Calculated properties

GaMo₇Si₁₅AsO₄₈ [P1, no. 1] was studied in r2SCAN+U, where its volume equals 11.9 Å^3/atom.
Within r²SCAN, neutral Vac_{In} in In₂Ti₄V₂N₅ [P-3m1, no. 164] (under indium-rich conditions) is found to have a ΔE_f of 0.49 eV.
Within r2SCAN+rVV10, Ta₃Co₃Sb₄ [I-43d, no. 220] is found to have a modulus of rigidity (G) of 64 GPa and an elastic modulus (E) of 171 GPa.
Within r2SCAN+rVV10, ordered LiInTe₀.₅Se₁.₅ [Pm, no. 6] is found to have a volume of 22.8 Å^3/atom.
Within r²SCAN, the (111) facet of LiWIn₂₆P₂₆ [F-43m, no. 216] is found to have a surface energy σ of 0.80 J m-2.
CuTa₈Mo₇O₃₂ [Fmmm, no. 69] was studied in r2SCAN+U (remark: the magnetic order is undecided), where its max. atomic moment equals 1.74 μ_B and its μ_0M equals 0.06 T.
Within r²SCAN, the (0001) facet of BaCa₂H₅F [P-62m, no. 189] is found to have a surface energy σ of 0.52 J m-2.
Within NEVPT2, wurtzite ZnS is found to have an E(⁴T_1(F)) of Co²⁺ of 0.85 eV and a Co²⁺ ⁴A_2 → ⁴T_1(P) transition energy of 2.37 eV.
The (21-32) facet of YFe₃Si₂ [P6/mmm, no. 191] was studied in r²SCAN, where its work function φ equals 3.97 eV.
The (211) surface of MgPt2Sn3 [Pn-3m] was studied in r²SCAN, where its work function φ equals 4.33 eV.
Within HSE06, Cs₆Rb₈Si₄Te₃F₂₄ [R-3m, no. 166] is found to have a calculated minimum direct band gap of 3.38 eV and a calculated electronic band gap E_g with SOC included of 2.97 eV.
MgCdTe2 [P-4m2] was studied in HSE06, where its calculated minimum direct band gap equals 2.37 eV.